We ran r²SCAN+rVV10 on ZnO (wurtzite), Co content 8.33% of cation sites (stress-free, single Zn44Co4O48 special quasirandom structure, collective polarization reversal through the hexagonal-BN-like intermediate) and found that its cell volume per cation at the saddle point is 22.40 Å^3 and its c/a (TS) is 1.305.

When PtF6 + H2O2 → Pt(OOH)F5 + HF (gas-phase protonolysis) is calculated with ωB97X-D3(BJ) (remark: a species has a lower, rearranged form), the ΔS_r(T = 298 K, P = 1 bar) is 5.4 J/(mol K) and the vibrational zero-point term in Δ_rH is -6.0 kJ/mol.

When an ordered monolayer of the carboxylic acid C12H25NO2 (R-COOH → RCOO* + ½ H2, R = 11-aminoundecyl) on pristine (111) facet of Ir (3.93 × 10¹⁴ molecules/cm², 1 per cell) is calculated with optB88-vdW on rev-vdW-DF2 geometries (remark: this kind of calculation missed its lab check; such changes were mostly too negative; noisy by about 0.05 eV), the coating-induced work function change is -2.80 eV.

We ran r2SCAN on the tantalum-vacancy pair (TaW–VSe) in 2H-Se2W in P63/mmc, hexagonal (2H phase, at the experimental lattice parameters, q = -1) and found that its q_Bader(W) averaged over 2 atoms 2.5 Å from the defect center is 0.84 e, its q_Bader(Se) averaged over 2 atoms 2.6 Å from the defect center is -0.65 e, its Se Bader charge (one atom, 2.8 Å from the defect center) is -0.62 e, its q_Bader(Se) averaged over 2 atoms 3.4 Å from the defect center is -0.58 e, its q_Bader(W) averaged over 2 atoms 3.5 Å from the defect center is 1.05 e and its q_Bader(Se) averaged over 2 atoms 3.6 Å from the defect center is -0.61 e.

We ran PBEsol on HSE06 geometries on Zn on Al's site next to Zn on Al's site in alpha-Al2O3 in R-3c (charge +1, spin 3/2, about C1 symmetry, nucleus: O with 3 Al at 1.89 to 1.98 Å and 1 Zn at 2.09 Å, 2.57 Å from the atom with the most spin) (remark: the ground state is unsure) and found that its isotropic hyperfine parameter a for ¹⁷O is -6.43 MHz, its ¹⁷O dipolar hyperfine coupling T (A∥ = a_iso + 2T) is -12.5 MHz, its ¹⁷O C_Q is -3.88 MHz and its atomic spin population (Voronoi partitioning) is 0.239 electrons.

When a Si atom (bonded to 1 S at 2.13 Å and 3 Si at 2.31 to 2.34 Å; bonded to the added S; 1.3 Å into the Si from the interface) at a Si dangling bond (backed by three Si, a model of the Pb1 centre) with added SH (charge 0; 0.4 Å into the Si from the interface) in a stack of Si4O5N2 on Si(001) is calculated with HSE06 ΔSCF (remark: atoms' shifts narrowly missed their lab check; one small model of the interface; the frozen core made Si's shifts 12% too large in test molecules), the Si 2p core-level shift relative to the mean binding energy inside defect-free Si is 0.22 eV.

We ran r²SCAN+rVV10 on the band of the symmetric C-H stretch of CH3 bonded to C (4 modes per cell) at the reacting site after the step Si-H* + Ir(acac)3 → Si-Ir(acac)2* + Hacac on H-passivated Si(100)-2×1 surface made up of H–Si–Si–H dimers (slab model with a cell area of 1.2 nm²) (remark: the product may have lower forms) and found that its ⟨d⟩ of the stretching bonds is 1.093 Å and its interatomic force constant along the bond axis, from the Cartesian Hessian is 29.8 eV/Å².

We ran r²SCAN+rVV10 on the band of the Si-O stretch of OH bonded to Si (mixed with the motion of the slab's own bonds; one mode per cell) at the reacting site after the step O-HfBr3* + H2S → O-HfBr2(SH)* + HBr (earlier: HfBr4 binds at O-H and loses Br as HBr) on α-cristobalite SiO2(101) surface with 4.9 single silanol groups per nm² (slab model with a cell area of 1.6 nm²) (remark: the product may have lower forms) and found that its ⟨d⟩ of the stretching bonds is 1.615 Å, its interatomic force constant along the bond axis, from the Cartesian Hessian is 28.2 eV/Å² and its contribution of the assigned motion to the band is 71 %.

When In on Ga's site next to Mg on Ga's site in wurtzite GaN in P63mc (charge 0, spin 1/2, about C1 symmetry, nucleus: Mg with 4 N at 2.03 to 2.05 Å, part of the defect, 2.05 Å from the atom with the most spin) is calculated with DD-PBE0 on HSE06 geometries (remark: may not be the lowest state of this charge; the cell is far too small for this state; sensitive to the k-mesh; the isotropic part lacks core polarization), the A_iso(²⁵Mg) is 2.33 MHz and the anisotropic ²⁵Mg hyperfine coupling constant b (A∥ = a + 2b) is -0.21 MHz.

We ran r²SCAN+rVV10 on one CO2 molecule in glassy TiSi2O6 (most stable site in a single supercell, center 3.13 Å from the nearest unperturbed host atom, shortest guest–host distance d(O–Ti) = 2.54 Å, static) (remark: a learned potential made the glass; for the intact gas, which may also react with the glass) and found that its net Bader charge on the molecule is -0.01 e, its maximum intramolecular bond distance is 1.170 Å, its displacement of the most displaced atom of the amorphous host is 0.09 Å and its strain energy of the glass network is 0.04 eV.

When the aluminum-scandium pair (AlZr–ScHf) in HfO4Zr in Pc, monoclinic (polar orthorhombic phase, Hf and Zr in alternate (001) planes, charge -1, spin 1/2, about C1 symmetry, nucleus: O with 2 Zr at 2.01 to 2.26 Å and 1 Hf at 2.13 Å, 2.63 Å from the atom with the most spin) is calculated with HSE06 (remark: this charge is never the stable one), the ¹⁷O A-tensor eigenvalue of smallest magnitude is -1.59 MHz, the ¹⁷O HFC principal value A_ii (second largest in magnitude) is -1.85 MHz, the principal component of A(¹⁷O) with the largest absolute value is -32.5 MHz and the core-polarization contribution to the ¹⁷O isotropic hyperfine coupling constant is 8.54 MHz.

When the gas-phase dissociative ionization e⁻ + BH2(NiPr2) → BH(NiPr2) + H⁺ + 2 e⁻ is calculated with B2GP-PLYP-D3(BJ)//ωB97X-D3(BJ) (remark: not checked against measurements), the 0 K thermochemical threshold energy is 18.00 eV.

When the reaction H* + H* → H2(g) (recombinative desorption) at two neighbouring top atoms (Al-H and Al-H) on hydrogen-covered AlN(0001) (θ(H) = 3/4 of atop sites, 1.00 nm² surface cell) is calculated with rev-vdW-DF2//r²SCAN+rVV10 (remark: not checked against measurements), the reaction energy to the separated products is 2.44 eV, the ΔE_rxn to the adsorbed products, prior to product desorption is 2.19 eV and the ΔE_des (gaseous product) is 0.26 eV.

When an O atom (bonded to 1 Ga and 3 Zn; 3.30 Å from the defect) at an O vacancy holding one H (charge -1; as H on metal; the missing O was bonded to 1 Ga and 2 Zn; nearest metals Zn at 1.5 Å, Zn at 2.1 Å, Ga at 2.7 Å, Ga at 2.9 Å and Ga at 3.4 Å) in gallium zinc oxide (amorphous, 1 Ga per 1 Zn) is calculated with HSE06 on r²SCAN geometries (remark: such values missed their lab check; a learned potential made the glass; metals trap two of the electrons), the ¹⁷O quadrupolar coupling constant C_Q is -3.52 MHz.

We ran rev-vdW-DF2 on CH2 adsorbed on Rh(100) (remark: this method missed its lab check) and found that its formation energy w.r.t. CH4(g) + H2(g) is 0.55 eV.

We ran HSE06 on r²SCAN geometries on a Zn atom (bonded to 4 O; 2.99 Å from the defect) at an O vacancy (charge 0; the missing O was bonded to 2 In and 2 Zn; nearest metals Zn at 1.7 Å, In at 1.8 Å, In at 2.1 Å, Zn at 2.3 Å and Zn at 3.0 Å) in indium zinc oxide (amorphous, 1 In per 1 Zn) (remark: such values missed their lab check; a learned potential made the glass) and found that its ⁶⁷Zn quadrupolar coupling constant C_Q is 27.2 MHz.